Relaxed structures from a DFT study of the ligand transfer F* + SnCl4 → Cl* + SnFCl3, which hands Cl to a top Sc atom (originally bonded to 5 F) on ScF3(100) at its fivefold site

They can include metastable forms and reference structures, such as a clean host or a free molecule. Learned potentials proposed many of the starting structures, and made any amorphous part.

A slab (Cl4F90Sc30Sn), relaxed in r2SCAN+rVV10 with the first 35 atoms held:
125
Lattice="12.7155 0 0 0 12.7155 0 0 0 27.5" pbc="T T F"
F 8.837 1.39 6.002
F 1.21 3.934 6.002
F 6.298 6.477 6
F 11.379 9.02 6.001
F 3.749 11.561 6.002
Sc 8.912 1.263 7.825
Sc 1.282 3.806 7.824
Sc 6.368 6.349 7.822
Sc 11.455 8.892 7.823
Sc 3.825 11.435 7.824
F 10.866 0.598 7.906
F 0.639 1.844 7.917
F 3.237 3.141 7.907
F 5.725 4.387 7.915
F 8.323 5.684 7.906
F 10.812 6.931 7.918
F 0.694 8.227 7.902
F 3.183 9.474 7.919
F 5.78 10.771 7.904
F 8.268 12.017 7.918
F 4.487 0.663 8.087
F 6.963 1.904 8.101
F 9.573 3.205 8.089
F 12.049 4.447 8.099
F 1.943 5.748 8.091
F 4.419 6.989 8.096
F 7.029 8.292 8.088
F 9.506 9.533 8.1
F 12.117 10.835 8.087
F 1.877 12.076 8.102
Sc 0.005 0.001 8.293
Sc 5.091 2.544 8.293
Sc 10.177 5.087 8.293
Sc 2.548 7.63 8.292
Sc 7.634 10.173 8.293
F 8.98 1.133 9.996
F 1.357 3.75 9.978
F 6.415 6.223 9.978
F 11.487 8.86 9.991
F 3.872 11.347 9.985
F 12.589 0.058 10.206
F 4.993 2.687 10.207
F 10.088 5.189 10.2
F 2.526 7.715 10.21
F 7.619 10.348 10.203
F 6.953 1.843 11.948
Sc 1.277 3.809 11.935
Sc 6.373 6.358 11.932
F 6.96 8.294 11.898
Sc 3.815 11.444 11.942
F 4.375 0.664 12.05
Sc 8.897 1.273 11.967
F 0.693 1.882 12.036
F 9.506 3.198 11.972
F 12.069 4.401 12.015
F 4.442 6.935 12.038
Sc 11.458 8.881 11.967
F 1.878 12.003 11.982
F 1.862 5.734 12.109
F 10.856 6.961 12.069
F 0.683 8.328 12.095
F 9.52 9.496 12.128
F 5.74 10.886 12.126
Sc 0.001 0.001 12.237
F 3.195 3.242 12.21
F 5.786 4.447 12.233
F 8.278 5.767 12.209
F 3.26 9.522 12.197
Sc 7.626 10.171 12.231
F 12.026 10.829 12.163
F 10.823 0.677 12.267
Sc 5.091 2.547 12.27
Sc 10.178 5.077 12.267
Sc 2.557 7.628 12.279
F 8.324 12.058 12.269
F 8.752 1.533 13.981
F 1.147 3.738 14.02
F 6.355 6.606 14.007
F 11.514 8.724 13.987
F 3.776 11.523 14.05
F 0.327 0.123 14.189
F 5.123 2.452 14.223
F 10.244 5.025 14.219
F 2.603 7.572 14.237
F 7.359 9.949 14.183
F 8.2 12.108 15.643
F 10.82 0.676 15.658
F 9.525 9.481 15.703
F 12.154 10.765 15.684
Sc 8.9 1.277 15.931
Sc 1.247 3.758 15.941
Sc 6.379 6.428 15.922
Sc 11.445 8.884 15.948
Sc 3.807 11.454 15.974
F 3.117 3.129 16.121
F 5.741 4.548 16.09
F 8.231 5.779 16.132
F 7.02 1.887 16.227
F 9.527 3.143 16.187
F 1.906 5.615 16.207
F 10.837 7.006 16.164
F 0.617 8.262 16.155
F 3.211 9.579 16.201
Sc 7.698 10.22 16.159
Sc 12.645 12.66 16.162
F 4.422 0.592 16.29
F 12.126 4.39 16.291
F 4.522 7.023 16.258
F 5.715 10.841 16.346
F 0.615 1.873 16.405
Sc 5.104 2.573 16.358
Sc 10.172 5.079 16.377
Sc 2.534 7.602 16.38
F 7.019 8.294 16.441
F 1.909 12.044 16.402
F 8.668 10.726 17.814
F 11.658 12.18 17.814
F 5.041 2.699 18.181
F 10.09 5.118 18.202
F 2.525 7.621 18.207
Cl 9.125 0.857 18.514
Cl 11.213 9.32 18.522
Sn 10.165 11.448 19.208
Cl 8.603 10.676 20.748
Cl 11.73 12.215 20.748

A slab (Cl4F90Sc30Sn), relaxed in r2SCAN+rVV10 with the first 35 atoms held:
125
Lattice="12.7155 0 0 0 12.7155 0 0 0 27.5" pbc="T T F"
F 8.837 1.39 6.002
F 1.21 3.934 6.002
F 6.298 6.477 6
F 11.379 9.02 6.001
F 3.749 11.561 6.002
Sc 8.912 1.263 7.825
Sc 1.282 3.806 7.824
Sc 6.368 6.349 7.822
Sc 11.455 8.892 7.823
Sc 3.825 11.435 7.824
F 10.866 0.598 7.906
F 0.639 1.844 7.917
F 3.237 3.141 7.907
F 5.725 4.387 7.915
F 8.323 5.684 7.906
F 10.812 6.931 7.918
F 0.694 8.227 7.902
F 3.183 9.474 7.919
F 5.78 10.771 7.904
F 8.268 12.017 7.918
F 4.487 0.663 8.087
F 6.963 1.904 8.101
F 9.573 3.205 8.089
F 12.049 4.447 8.099
F 1.943 5.748 8.091
F 4.419 6.989 8.096
F 7.029 8.292 8.088
F 9.506 9.533 8.1
F 12.117 10.835 8.087
F 1.877 12.076 8.102
Sc 0.005 0.001 8.293
Sc 5.091 2.544 8.293
Sc 10.177 5.087 8.293
Sc 2.548 7.63 8.292
Sc 7.634 10.173 8.293
F 8.986 1.116 9.987
F 1.325 3.679 9.991
F 6.419 6.244 9.98
F 11.503 8.787 9.989
F 3.902 11.326 9.977
F 12.614 0.225 10.196
F 5.01 2.677 10.206
F 10.11 5.243 10.196
F 2.495 7.76 10.207
F 7.554 10.323 10.209
Sc 8.912 1.278 11.95
F 9.514 3.199 11.86
Sc 6.367 6.358 11.934
F 12.039 10.84 11.86
Sc 3.814 11.435 11.929
F 1.886 12.041 11.913
F 4.415 0.646 12.032
F 6.977 1.86 11.964
Sc 1.28 3.796 11.956
F 12.065 4.402 12.036
F 1.879 5.727 11.995
F 4.441 6.946 12.032
F 6.942 8.291 11.998
Sc 11.448 8.899 11.966
F 9.508 9.481 12.03
F 10.872 6.967 12.141
F 3.198 3.204 12.2
F 5.776 4.442 12.205
Sc 10.175 5.078 12.231
F 8.284 5.778 12.18
F 0.653 8.298 12.202
F 3.226 9.521 12.199
F 5.722 10.858 12.226
F 8.317 12.076 12.232
Sc 0 12.693 12.209
F 10.827 0.669 12.281
F 0.684 1.873 12.252
Sc 5.101 2.536 12.266
Sc 2.544 7.615 12.267
Sc 7.631 10.177 12.267
F 8.804 1.54 13.995
F 1.231 3.93 14.005
F 6.366 6.479 14.022
F 11.467 9.22 13.997
F 3.636 11.569 14.009
F 5.185 2.432 14.221
F 10.03 4.665 14.161
F 2.618 7.499 14.221
F 7.624 10.055 14.219
F 0.159 12.333 14.17
F 10.653 6.943 14.847
F 10.807 0.592 15.789
F 0.567 1.794 15.827
Sc 8.934 1.383 15.94
Sc 1.256 3.712 15.941
Sc 6.361 6.395 15.939
Sc 11.309 8.59 15.881
Sc 3.763 11.424 15.919
F 3.137 3.093 16.025
F 0.524 8.098 16.035
F 8.288 12.178 16.006
F 5.776 4.501 16.148
F 12.103 4.51 16.078
Sc 10.263 5.332 16.075
F 3.121 9.552 16.124
F 5.63 10.8 16.122
Sc 12.64 12.54 16.143
F 9.524 9.418 16.201
F 4.416 0.557 16.264
F 7.059 1.939 16.284
F 9.642 3.254 16.251
F 1.934 5.572 16.254
F 8.285 5.796 16.278
F 4.496 6.962 16.28
Sc 2.493 7.557 16.347
F 6.958 8.248 16.318
Sc 7.637 10.236 16.334
Sc 5.092 2.532 16.352
F 12.014 10.636 16.351
F 1.881 12.028 16.424
F 10.848 6.999 17.178
F 12.313 0.599 18.045
F 4.961 2.645 18.177
F 2.416 7.699 18.172
F 7.633 10.42 18.159
Cl 0.999 3.196 18.539
Cl 9.438 1.148 18.559
Cl 10.553 4.42 18.868
Sn 11.533 2.254 18.997
Cl 11.829 1.684 21.188

A slab (Cl4F90Sc30Sn), relaxed in r2SCAN+rVV10 with the first 35 atoms held:
125
Lattice="12.7155 0 0 0 12.7155 0 0 0 27.5" pbc="T T F"
F 8.837 1.39 6.002
F 1.21 3.934 6.002
F 6.298 6.477 6
F 11.379 9.02 6.001
F 3.749 11.561 6.002
Sc 8.912 1.263 7.825
Sc 1.282 3.806 7.824
Sc 6.368 6.349 7.822
Sc 11.455 8.892 7.823
Sc 3.825 11.435 7.824
F 10.866 0.598 7.906
F 0.639 1.844 7.917
F 3.237 3.141 7.907
F 5.725 4.387 7.915
F 8.323 5.684 7.906
F 10.812 6.931 7.918
F 0.694 8.227 7.902
F 3.183 9.474 7.919
F 5.78 10.771 7.904
F 8.268 12.017 7.918
F 4.487 0.663 8.087
F 6.963 1.904 8.101
F 9.573 3.205 8.089
F 12.049 4.447 8.099
F 1.943 5.748 8.091
F 4.419 6.989 8.096
F 7.029 8.292 8.088
F 9.506 9.533 8.1
F 12.117 10.835 8.087
F 1.877 12.076 8.102
Sc 0.005 0.001 8.293
Sc 5.091 2.544 8.293
Sc 10.177 5.087 8.293
Sc 2.548 7.63 8.292
Sc 7.634 10.173 8.293
F 9.02 1.193 10.013
F 1.349 3.704 9.987
F 6.447 6.249 10.004
F 11.572 8.815 9.972
F 3.898 11.348 9.978
F 12.569 0.129 10.208
F 5.034 2.678 10.208
F 9.957 5.178 10.192
F 2.438 7.759 10.204
F 7.538 10.292 10.196
F 12.03 4.393 11.789
F 9.513 9.487 11.835
F 6.987 1.877 11.926
Sc 11.437 8.9 11.924
F 1.878 12.023 11.862
F 4.413 0.663 12.04
Sc 8.91 1.262 11.981
Sc 1.261 3.812 11.958
F 1.863 5.74 12.042
Sc 6.362 6.346 11.971
F 4.43 6.941 11.987
F 10.855 6.977 12.041
Sc 3.814 11.441 11.951
F 3.204 3.238 12.143
F 6.953 8.281 12.065
F 12.013 10.82 12.079
F 5.752 10.858 12.12
F 0.702 1.883 12.204
F 9.51 3.193 12.18
F 5.77 4.432 12.229
Sc 10.193 5.087 12.2
F 3.241 9.518 12.167
Sc 7.639 10.165 12.219
F 8.319 12.054 12.157
F 10.829 0.679 12.315
Sc 5.099 2.534 12.256
F 8.287 5.753 12.276
Sc 2.541 7.63 12.253
F 0.632 8.319 12.251
Sc 0.024 12.703 12.261
F 8.678 1.259 14.045
F 0.835 4.015 13.971
F 6.262 6.468 14.032
F 11.176 8.884 14.023
F 3.61 11.604 13.99
F 8.15 9.96 14.143
F 5.432 2.323 14.226
F 10.539 5.225 14.16
F 2.617 7.571 14.2
F 0.279 12.479 14.191
F 3.042 3.04 14.788
F 5.847 10.674 14.794
F 10.103 3.009 15.644
F 8.324 5.584 15.782
F 10.941 0.398 15.923
Sc 9.181 1.227 15.935
Sc 1.385 3.734 15.856
F 5.502 4.41 15.931
Sc 11.324 8.864 15.941
Sc 4.169 11.315 15.867
F 0.732 1.846 16.041
Sc 4.538 2.645 16.036
Sc 6.379 6.285 15.971
F 0.495 8.17 16.04
Sc 7.422 10.233 15.995
F 4.553 0.62 16.132
Sc 10.285 4.971 16.117
F 2.033 5.614 16.091
F 3.402 9.493 16.08
F 8.171 12.139 16.091
F 6.988 8.241 16.218
F 12.134 10.637 16.234
F 4.53 6.946 16.285
Sc 2.54 7.603 16.305
F 2.238 11.934 16.33
Sc 0.267 12.562 16.303
F 12.237 4.473 16.428
F 10.732 6.963 16.405
F 9.453 9.567 16.422
F 7.712 2.689 16.54
F 5.817 10.84 17.141
F 2.938 3.196 17.154
F 9.493 4.333 17.895
F 2.361 7.704 18.126
F 0.02 12.714 18.112
Cl 6.791 5.566 18.413
Cl 9.225 1.295 18.515
Cl 5.601 2.306 18.515
Sn 7.809 3.31 18.536
Cl 8.149 3.579 20.809

A slab (ClF89Sc30), relaxed in r2SCAN+rVV10 with the first 35 atoms held:
120
Lattice="12.7155 0 0 0 12.7155 0 0 0 27.5" pbc="T T F"
F 8.837 1.39 6.002
F 1.21 3.934 6.002
F 6.298 6.477 6
F 11.379 9.02 6.001
F 3.749 11.561 6.002
Sc 8.912 1.263 7.825
Sc 1.282 3.806 7.824
Sc 6.368 6.349 7.822
Sc 11.455 8.892 7.823
Sc 3.825 11.435 7.824
F 10.866 0.598 7.906
F 0.639 1.844 7.917
F 3.237 3.141 7.907
F 5.725 4.387 7.915
F 8.323 5.684 7.906
F 10.812 6.931 7.918
F 0.694 8.227 7.902
F 3.183 9.474 7.919
F 5.78 10.771 7.904
F 8.268 12.017 7.918
F 4.487 0.663 8.087
F 6.963 1.904 8.101
F 9.573 3.205 8.089
F 12.049 4.447 8.099
F 1.943 5.748 8.091
F 4.419 6.989 8.096
F 7.029 8.292 8.088
F 9.506 9.533 8.1
F 12.117 10.835 8.087
F 1.877 12.076 8.102
Sc 0.005 0.001 8.293
Sc 5.091 2.544 8.293
Sc 10.177 5.087 8.293
Sc 2.548 7.63 8.292
Sc 7.634 10.173 8.293
F 9.004 1.148 9.988
F 1.342 3.706 9.982
F 6.437 6.223 9.979
F 11.52 8.785 9.973
F 3.902 11.347 9.971
F 12.615 0.138 10.209
F 5.027 2.679 10.205
F 10.031 5.228 10.201
F 2.474 7.749 10.206
F 7.563 10.307 10.208
F 12.073 4.488 11.839
Sc 8.901 1.268 11.942
F 6.999 1.939 11.891
Sc 6.382 6.347 11.932
Sc 11.464 8.894 11.927
Sc 3.822 11.437 11.922
F 9.581 3.164 12.05
Sc 1.266 3.812 11.956
F 1.976 5.708 12.044
F 4.483 7.026 11.989
F 7.047 8.25 11.998
F 9.555 9.569 12.011
F 12.121 10.8 11.986
F 1.92 12.108 11.978
F 4.489 0.63 12.05
F 3.176 3.127 12.118
F 0.62 1.907 12.202
Sc 5.097 2.541 12.243
F 5.691 4.463 12.23
F 8.262 5.674 12.233
F 10.786 7.012 12.179
F 0.638 8.226 12.206
F 3.164 9.551 12.156
F 5.715 10.776 12.201
F 8.245 12.09 12.21
F 10.787 0.605 12.28
Sc 10.2 5.08 12.256
Sc 2.567 7.62 12.265
Sc 7.641 10.164 12.267
Sc 0.006 12.71 12.271
F 8.691 1.422 14.021
F 0.924 4.01 13.964
F 6.322 6.476 14.007
F 11.411 9.03 13.996
F 3.743 11.545 13.996
F 5.49 2.339 14.205
F 10.348 5.013 14.208
F 2.695 7.593 14.214
F 7.67 10.034 14.222
F 0.112 12.528 14.218
F 3.202 3.262 14.774
Sc 8.973 1.261 15.917
Sc 1.482 3.764 15.854
Sc 6.444 6.345 15.916
Sc 11.51 8.9 15.91
Sc 3.846 11.456 15.906
F 0.844 1.867 15.987
Sc 4.653 2.703 16.023
F 8.389 12.082 16.035
F 10.826 0.627 16.052
F 9.676 3.096 16.148
F 5.563 4.518 16.123
F 2.093 5.648 16.126
F 8.283 5.625 16.093
F 0.676 8.273 16.079
F 3.315 9.571 16.149
F 5.744 10.934 16.138
F 4.229 0.72 16.164
F 10.919 7.015 16.153
F 12.313 4.38 16.334
Sc 10.343 5.036 16.345
F 4.616 7.027 16.313
F 7.078 8.187 16.276
F 9.638 9.493 16.267
F 12.115 10.745 16.315
Sc 2.63 7.613 16.352
Sc 7.687 10.168 16.357
F 1.983 11.95 16.352
Sc 0.069 12.71 16.353
Cl 6.893 1.934 17.121
F 3.071 3.197 17.162
F 12.661 0.202 18.166
F 10.151 5.114 18.161
F 2.502 7.673 18.176
F 7.611 10.301 18.179

A slab (Cl4F90Sc30Sn), relaxed in r2SCAN+rVV10 with the first 35 atoms held:
125
Lattice="12.7155 0 0 0 12.7155 0 0 0 27.5" pbc="T T F"
F 8.837 1.39 6.002
F 1.21 3.934 6.002
F 6.298 6.477 6
F 11.379 9.02 6.001
F 3.749 11.561 6.002
Sc 8.912 1.263 7.825
Sc 1.282 3.806 7.824
Sc 6.368 6.349 7.822
Sc 11.455 8.892 7.823
Sc 3.825 11.435 7.824
F 10.866 0.598 7.906
F 0.639 1.844 7.917
F 3.237 3.141 7.907
F 5.725 4.387 7.915
F 8.323 5.684 7.906
F 10.812 6.931 7.918
F 0.694 8.227 7.902
F 3.183 9.474 7.919
F 5.78 10.771 7.904
F 8.268 12.017 7.918
F 4.487 0.663 8.087
F 6.963 1.904 8.101
F 9.573 3.205 8.089
F 12.049 4.447 8.099
F 1.943 5.748 8.091
F 4.419 6.989 8.096
F 7.029 8.292 8.088
F 9.506 9.533 8.1
F 12.117 10.835 8.087
F 1.877 12.076 8.102
Sc 0.005 0.001 8.293
Sc 5.091 2.544 8.293
Sc 10.177 5.087 8.293
Sc 2.548 7.63 8.292
Sc 7.634 10.173 8.293
F 8.945 1.23 9.992
F 1.327 3.718 9.983
F 6.436 6.222 9.995
F 11.533 8.836 9.977
F 3.875 11.313 9.98
F 12.697 0.089 10.211
F 5.074 2.719 10.203
F 10.047 5.144 10.206
F 2.446 7.775 10.207
F 7.543 10.274 10.201
F 4.541 0.628 11.905
Sc 1.275 3.818 11.941
F 4.454 7.051 11.942
Sc 11.452 8.899 11.934
Sc 3.836 11.449 11.933
Sc 8.917 1.254 11.968
F 12.093 4.499 11.976
F 1.957 5.714 12.049
Sc 6.36 6.365 11.966
F 10.742 7.016 12.039
F 7.09 8.248 11.977
F 9.572 9.618 12.014
F 1.944 12.145 12.033
F 10.818 0.574 12.093
F 7.019 1.981 12.134
F 3.161 3.137 12.12
F 12.161 10.782 12.11
F 8.187 12.094 12.075
F 0.597 1.937 12.196
Sc 5.089 2.546 12.231
F 9.598 3.166 12.156
Sc 10.176 5.093 12.236
F 0.614 8.209 12.208
F 3.128 9.578 12.232
F 5.698 10.733 12.215
Sc 0.019 0.001 12.278
F 5.675 4.47 12.263
F 8.246 5.656 12.273
Sc 2.553 7.639 12.268
Sc 7.64 10.167 12.268
F 8.979 1.103 13.988
F 1.245 3.9 14.049
F 6.218 6.627 13.981
F 11.323 8.835 14.019
F 3.824 11.698 14.008
F 4.829 2.33 14.184
F 10.509 5.218 14.187
F 2.596 7.547 14.221
F 7.715 10.12 14.221
F 0.071 12.664 14.236
F 5.671 4.486 15.644
F 6.992 1.857 15.707
F 9.618 3.146 15.683
F 8.289 5.772 15.657
Sc 8.914 1.264 15.95
Sc 6.368 6.372 15.931
Sc 11.43 8.852 15.939
Sc 3.848 11.523 15.923
Sc 1.276 3.833 15.973
F 0.585 8.225 16.111
F 3.214 9.642 16.09
F 5.702 10.877 16.132
F 10.803 0.645 16.153
F 0.684 1.956 16.203
Sc 5.167 2.599 16.161
Sc 10.113 5.039 16.161
F 4.488 6.979 16.231
F 6.994 8.238 16.185
F 12.09 10.709 16.205
F 8.309 12.1 16.168
F 3.185 3.221 16.347
F 1.889 5.687 16.288
F 9.594 9.481 16.296
F 1.99 12.115 16.257
F 4.486 0.674 16.442
F 12.093 4.421 16.398
F 10.802 6.967 16.404
Sc 2.572 7.668 16.356
Sc 7.641 10.174 16.379
Sc 0.004 12.695 16.379
F 6.135 3.107 17.816
F 9.129 4.561 17.814
F 2.497 7.8 18.178
F 7.553 10.21 18.204
F 12.706 12.712 18.206
Cl 8.682 1.701 18.523
Cl 6.597 5.951 18.515
Sn 7.635 3.828 19.21
Cl 9.201 4.596 20.749
Cl 6.074 3.059 20.751

A slab (Cl4F90Sc30Sn), relaxed in r2SCAN+rVV10 with the first 35 atoms held:
125
Lattice="12.7155 0 0 0 12.7155 0 0 0 27.5" pbc="T T F"
F 8.837 1.39 6.002
F 1.21 3.934 6.002
F 6.298 6.477 6
F 11.379 9.02 6.001
F 3.749 11.561 6.002
Sc 8.912 1.263 7.825
Sc 1.282 3.806 7.824
Sc 6.368 6.349 7.822
Sc 11.455 8.892 7.823
Sc 3.825 11.435 7.824
F 10.866 0.598 7.906
F 0.639 1.844 7.917
F 3.237 3.141 7.907
F 5.725 4.387 7.915
F 8.323 5.684 7.906
F 10.812 6.931 7.918
F 0.694 8.227 7.902
F 3.183 9.474 7.919
F 5.78 10.771 7.904
F 8.268 12.017 7.918
F 4.487 0.663 8.087
F 6.963 1.904 8.101
F 9.573 3.205 8.089
F 12.049 4.447 8.099
F 1.943 5.748 8.091
F 4.419 6.989 8.096
F 7.029 8.292 8.088
F 9.506 9.533 8.1
F 12.117 10.835 8.087
F 1.877 12.076 8.102
Sc 0.005 0.001 8.293
Sc 5.091 2.544 8.293
Sc 10.177 5.087 8.293
Sc 2.548 7.63 8.292
Sc 7.634 10.173 8.293
F 9.018 1.199 9.984
F 1.347 3.715 9.991
F 6.449 6.238 10
F 11.524 8.823 9.978
F 3.883 11.317 9.975
F 12.621 0.109 10.21
F 5.006 2.718 10.195
F 10.007 5.18 10.2
F 2.475 7.764 10.208
F 7.548 10.26 10.208
Sc 8.897 1.274 11.949
F 7.014 1.995 11.869
F 12.088 4.513 11.855
Sc 11.46 8.902 11.933
Sc 3.82 11.445 11.927
F 4.518 0.623 11.951
Sc 1.278 3.818 11.968
F 1.992 5.71 12.046
Sc 6.379 6.35 11.966
F 4.486 7.06 11.994
F 9.566 9.603 12.037
F 1.922 12.134 11.991
F 3.161 3.097 12.149
F 10.75 7.023 12.076
F 7.081 8.246 12.054
F 12.14 10.791 12.065
F 8.209 12.1 12.1
F 10.783 0.588 12.237
F 0.589 1.927 12.189
Sc 5.096 2.537 12.23
F 9.612 3.17 12.15
F 5.67 4.468 12.243
Sc 10.203 5.092 12.219
F 0.625 8.21 12.203
F 3.133 9.57 12.207
F 5.698 10.748 12.213
Sc 0.001 0.007 12.268
F 8.267 5.654 12.271
Sc 2.565 7.629 12.269
Sc 7.637 10.177 12.271
F 8.675 1.294 13.994
F 1.001 3.984 14.001
F 6.301 6.474 14.017
F 11.375 8.887 14.024
F 3.759 11.647 14.005
F 5.413 2.205 14.159
F 10.554 5.195 14.184
F 2.644 7.572 14.223
F 7.706 10.185 14.23
F 0.091 12.598 14.219
F 3.335 3.345 14.849
F 9.592 3.218 15.833
F 8.403 5.708 15.846
Sc 8.809 1.347 15.941
Sc 1.606 3.749 15.884
Sc 11.484 8.908 15.941
Sc 3.8 11.507 15.919
F 10.731 0.699 16.007
F 0.801 1.925 16.047
F 5.725 4.494 16.039
Sc 6.478 6.383 15.955
Sc 4.854 2.673 16.067
F 0.638 8.257 16.12
F 7.075 8.26 16.145
F 3.238 9.617 16.114
F 6.937 2.06 16.229
Sc 10.365 5.047 16.165
F 2.054 5.661 16.218
F 5.682 10.908 16.171
F 8.248 12.177 16.205
Sc 12.678 0.058 16.332
F 4.375 0.705 16.312
F 4.603 7.024 16.267
F 9.621 9.531 16.268
F 12.094 10.761 16.255
F 1.941 12.066 16.324
F 12.266 4.409 16.37
F 10.888 7.009 16.401
Sc 2.631 7.634 16.352
Sc 7.65 10.219 16.367
F 3.151 3.139 17.172
F 9.581 4.712 18.067
F 12.535 0.195 18.154
F 2.534 7.747 18.179
F 7.584 10.187 18.198
Cl 9.02 1.822 18.564
Cl 6.976 6.101 18.556
Cl 5.749 2.947 18.843
Sn 7.921 3.92 18.999
Cl 8.47 4.196 21.199

A slab (Cl4F90Sc30Sn), relaxed in r2SCAN+rVV10 with the first 35 atoms held:
125
Lattice="12.7155 0 0 0 12.7155 0 0 0 27.5" pbc="T T F"
F 8.837 1.39 6.002
F 1.21 3.934 6.002
F 6.298 6.477 6
F 11.379 9.02 6.001
F 3.749 11.561 6.002
Sc 8.912 1.263 7.825
Sc 1.282 3.806 7.824
Sc 6.368 6.349 7.822
Sc 11.455 8.892 7.823
Sc 3.825 11.435 7.824
F 10.866 0.598 7.906
F 0.639 1.844 7.917
F 3.237 3.141 7.907
F 5.725 4.387 7.915
F 8.323 5.684 7.906
F 10.812 6.931 7.918
F 0.694 8.227 7.902
F 3.183 9.474 7.919
F 5.78 10.771 7.904
F 8.268 12.017 7.918
F 4.487 0.663 8.087
F 6.963 1.904 8.101
F 9.573 3.205 8.089
F 12.049 4.447 8.099
F 1.943 5.748 8.091
F 4.419 6.989 8.096
F 7.029 8.292 8.088
F 9.506 9.533 8.1
F 12.117 10.835 8.087
F 1.877 12.076 8.102
Sc 0.005 0.001 8.293
Sc 5.091 2.544 8.293
Sc 10.177 5.087 8.293
Sc 2.548 7.63 8.292
Sc 7.634 10.173 8.293
F 9.012 1.197 9.993
F 1.282 3.701 9.994
F 6.378 6.263 9.977
F 11.508 8.808 9.983
F 3.908 11.322 9.977
F 12.597 0.174 10.201
F 5.035 2.674 10.2
F 10.172 5.147 10.209
F 2.509 7.782 10.208
F 7.531 10.252 10.208
F 6.983 1.889 11.942
F 1.87 5.758 11.946
Sc 6.362 6.345 11.935
Sc 11.446 8.901 11.941
Sc 3.813 11.441 11.93
F 1.885 12.054 11.892
F 4.438 0.637 12.018
Sc 8.901 1.257 11.967
Sc 1.294 3.816 11.968
F 8.282 5.744 12.043
F 6.951 8.272 12.042
F 9.517 9.479 12.042
F 12.029 10.831 11.989
F 3.203 3.188 12.1
F 9.528 3.188 12.146
F 4.444 6.958 12.094
F 10.871 6.982 12.117
F 8.314 12.041 12.09
Sc 0.006 0.001 12.226
F 5.756 4.444 12.206
F 12.068 4.41 12.157
Sc 10.176 5.091 12.243
F 0.645 8.322 12.201
F 3.216 9.534 12.203
F 5.716 10.84 12.249
F 10.826 0.669 12.277
F 0.671 1.898 12.255
Sc 5.099 2.533 12.266
Sc 2.543 7.629 12.272
Sc 7.623 10.164 12.274
F 8.645 1.231 13.983
F 1.459 3.999 13.986
F 6.485 6.397 14.02
F 11.387 8.966 14.05
F 3.618 11.606 14.005
F 5.122 2.435 14.218
F 10.022 5.347 14.202
F 2.564 7.553 14.228
F 7.683 10.085 14.229
F 0.198 12.377 14.171
F 10.775 0.563 15.627
F 0.688 1.894 15.649
F 9.498 3.188 15.713
F 12.117 4.516 15.699
Sc 8.894 1.268 15.938
Sc 1.287 3.814 15.941
Sc 6.417 6.339 15.94
Sc 3.747 11.473 15.92
Sc 11.435 8.91 15.974
Sc 12.666 0.069 16.137
F 3.161 3.182 16.123
F 5.788 4.477 16.125
F 3.139 9.599 16.118
F 5.619 10.812 16.087
F 8.283 12.093 16.145
F 7.025 1.874 16.222
Sc 10.227 5.015 16.185
F 1.904 5.69 16.249
F 4.551 6.972 16.211
F 7.032 8.195 16.243
F 0.588 8.291 16.189
F 4.398 0.582 16.291
F 9.576 9.505 16.298
Sc 5.093 2.536 16.375
F 8.293 5.696 16.425
F 10.839 7.002 16.371
Sc 2.568 7.616 16.367
Sc 7.595 10.185 16.368
F 12.044 10.808 16.377
F 1.872 12.1 16.425
F 12.166 1.052 17.784
F 10.716 4.047 17.846
F 5.073 2.645 18.198
F 2.583 7.736 18.19
F 7.494 10.227 18.192
Cl 9.327 1.485 18.518
Cl 0.866 3.559 18.517
Sn 11.453 2.523 19.209
Cl 12.229 0.932 20.719
Cl 10.705 4.062 20.781
